Ba2N2S in No. 15; r2SCAN+rVV10; magnetic moment per atom: 0.0 μB/atom
CaMg4Zn in No. 51; r²SCAN; Mg–Zn nearest-neighbor distance: 2.68 angstrom; Ca–Zn nearest-neighbor distance: 3.05 angstrom
TiZn7 in No. 166; r²SCAN; electronic density of states at the Fermi level N(E_F): 0.39 per eV per atom
La6CSe3S2 in No. 12; r2SCAN+rVV10; C_abs/V of a small sphere in water (400–700 nm): 15 μm²/μm³; C_abs/V of a small sphere in water (700–1350 nm): 24 μm²/μm³
Co2NiRh in No. 139; r²SCAN; plasma frequency: 6.14 eV; rms Fermi velocity ⟨v_F²⟩^(1/2): 4.98 ×10⁵ m/s; ρλ: 8.10 ×10⁻¹⁶ Ω m²; ħω_p,min: 5.93 eV; largest intraband plasma frequency: 6.24 eV; product of bulk resistivity and mean free path (ρ_0λ) along the optimal axis: 7.55 ×10⁻¹⁶ Ω m²
SrCa5Au6 in No. 65; r²SCAN; Ca–Au nearest-neighbor distance: 3.07 angstrom; Sr–Au nearest-neighbor distance: 3.22 angstrom
Ca2AsP in P-6m2; r2SCAN+rVV10; theoretical lowest direct bandgap: 0.22 eV
Ba6RhP2I3 in C2/m; r2SCAN+rVV10 shifted to the HSE06 gap; long-wavelength index of refraction: 2.61; optical dielectric constant: 6.81; index of refraction at 589 nm: 3.49; double refraction at long wavelengths: 0.081; birefringence (λ = 589 nm): 0.262; absorption threshold for vertical transitions at α = 1 μm⁻¹: 2.02 eV